Calculated properties

With PBEsol on r²SCAN+rVV10 geometries, we obtain for a freestanding (001)-oriented Hf₀.₅Zr₀.₅O₂ thin film 3 cation layers thick, cut from the ferroelectric orthorhombic Pca2_1 phase (polar axis: c, ordering: alternate Hf/Zr planes, supercell: 1×2, O²⁻ transferred from negative to positive face: 1 per 53 Å²) (remark: not checked against measurements) a total energy of the corresponding bulk phase relative to the bulk m-phase (P21/c) of 55.8 meV per cation. Calculations on a free-standing (111) film of 5 cation layers cut from cubic (Fm-3m) HfO2 (with 2 × (O replaced by NH) on each face per 44 Å² cell) with r²SCAN+rVV10 (remark: not checked against measurements) yield a total energy of the corresponding bulk phase relative to the bulk m-phase (P21/c) of 203.1 meV per cation.